- Mg2Ir3Zn3 (010) surface (Amm2), 11.8 Å thick layer: r²SCAN+SOC N(E) within ~0.2 eV of EF 0.508 states/eV per atom
- LaCuIn2 (Cmcm): HSE06 N(E) within ~0.2 eV of EF 0.343 states/eV per atom
- Ba4AgGe (001) surface (C2/c), 9.2 Å thick layer: HISS N(E) within ~0.2 eV of EF 0.733 states/eV per atom
- La4CoBi2 (100) surface (I4/mmm), 9.9 Å thick layer: HSE06 N(E) within ~0.2 eV of EF 0.724 states/eV per atom
- MoIr3 (10-10) surface (P63/mmc), 9.5 Å thick layer: r2SCAN N(E) within ~0.2 eV of EF 0.609 states/eV per atom
- SrPd2InSn (100) surface (P4/nmm), 9.3 Å thick layer: HSE06 N(E) within ~0.2 eV of EF 0.481 states/eV per atom
- Ba2Au6AgZn (C2/m): HSE12s N(E) within ~0.2 eV of EF 0.313 states/eV per atom
- SrIrZn2 (P63/mmc): r2SCAN N(E) within ~0.2 eV of EF 0.529 states/eV per atom
- GdCd3 (P63/mmc), (0001) surface, 4.9 Å film: HSE06 N(E) within ~0.2 eV of EF 0.483 states/eV per atom, spin polarization ratio near the Fermi energy 14.60 %, maximum atom-resolved spin moment 7.453 μB
- La3CoBi (I4/mcm), (100) surface, 7.4 Å film: HSE06 (remark: doubtful) N(E) within ~0.2 eV of EF 0.525 states/eV per atom
- MgScS2 (R-3m), (11-20) surface, 9.0 Å film: HSE06 N(E) within ~0.2 eV of EF 0.415 states/eV per atom
- 3C-Ag (311) surface, 15.9 Å thick layer: SCC-DFTB (tight binding) N(E) within ~0.2 eV of EF 0.326 states/eV per atom